DFT results

Q: What does DD-PBE0 give for missing oxygen atom in amorphous In-Ga oxide with an In-to-Ga atomic ratio of 1:2 (180-atom sample no. 7) (remark: a learned potential made the glass; not checked against measurements)?
A: The long-range migration barrier from the deepest site (charge +2) is 2.18 eV.